Calculated properties

crystal & symmetry & case & theory & remark & result \\
\hline
reaction [Sr(HSO$_{4}$)(H$_{2}$O)$_{7}$]⁺(aq) ⇌ [Sr(SO$_{4}$)(H$_{2}$O)$_{7}$](aq) + H⁺(aq) & - & ligand, in any protonation state: sulfate & r2SCAN-D4/SMD//B3LYP-D4 with no outer waters and a literature proton hydration energy & the same calculation in ωB97M-V/SMD missed its lab check; the method's mean absolute error on like measurements is 4.0 log units & acid ionization constant (pK_a) at 25 °C 1.9 \\
4H-SiC & P63mc & Be on Si's site next to Mg on Si's site, 4H polytype, charge -1, spin 1/2, on the hexagonal site of Si and the hexagonal site of Si, about C1 symmetry, nucleus: Mg with 4 C at 2.06 to 2.19 Å, part of the defect, 2.17 Å from the atom with the most spin & r2SCAN on HSE06 geometries & may be spin-contaminated & C$_{Q}$(²⁵Mg) -13.8 MHz; spin density integrated over the atom's Voronoi cell 0.069 electrons \\
uncovered (110) face of tungsten & - & Ru atom (in C8H10O2Ru; bonded to 6 C, and to 2 W of the surface) of the adsorbed product of the step Ru(dmbd)(CO)3 → Ru(dmbd)(CO)2* + CO* (dmbd = 2,3-dimethylbutadiene), 0.88 nm⁻² coverage & r2SCAN ΔSCF on r2SCAN+rVV10 geometries & its lab check passed, but had no case like this; its calibration, in a metal, may not carry over; the product may have lower forms; less sure for a transition metal in a compound & binding energy of the Ru 3d5/2 photoemission line (zero at the Fermi level, calibrated using one measured line) 280.33 eV \\
gallium monophosphide (GaP) & - & interstitial phosphorus, spin magnetic moments of 1 and 0 μB in charge states 0 and -1, respectively & HISS & other motions may carry the capture; such barriers missed their lab check, and real ones can be far lower & nonradiative electron capture barrier in the Marcus approximation, charge state 0 before capture 0.34 eV \\